First-principles data

Q: What does MACE-MPA-0 (machine-learned potential) give for FePdNi (P-6m2)?
A: The formation energy per atom is 0.02 eV/atom.